Calculations on an aluminum substitutional on silicon (Al$_{Si}$) (next to 2 Si, 3 Ti and 4 Zr) in ZrTiSi$_2$ (Pmn2$_1$) (on 1 of 16 sublattice sites) with r2SCAN yield a unit-cell edge length a of 3.724 Å, a b-axis lattice constant of 6.768 Å, a unit cell dimension c of 5.189 Å, a doped-site bond distance d$_{avg}$, averaged over the 9 nearest neighbours of 2.691 Å and a relative change in volume per atom of 0.793 %.